First-principles data

PBE+D3(BJ) run on LiBiCl₄ [C2/m] finished: avg. NN distance at the Li site (6 neighbors) = 2.615 Å
PBE run on double perovskite Ba2LiReO6 [Fm-3m] (remark: doubtful) finished: avg. NN distance at the Li site (6 neighbors) = 2.204 Å